Calculated properties

## 15R-ZnS [R3m]
PET-OMat-S (machine-learned potential) results
energy relative to the P63mc structure: 0.36 meV/atom

## 3C-silicon carbide [F-43m, #216]
PBEsol results
energy relative to the P63mc structure: 0.31 meV/atom